Task: estimate the PBEsol on HSE06 geometries result for Cr at the Si position (Cr$_{\mathrm{Si}}$) in 4H-silicon carbide (space group P6$_{3}$mc) (4H polytype, charge -2, spin 2, on the quasi-cubic site of Si, about C3v symmetry, nucleus: Cr with 4 C at 2.05 to 2.07 Å, part of the defect and with the most spin) (remark: transition-metal guests' couplings missed their lab check; the orbital term is left out, and may be large).
Answer: ⁵³Cr isotropic hyperfine parameter a 12.8 MHz and b(⁵³Cr) (hyperfine convention A∥ = a$_{iso}$ + 2b) 3.81 MHz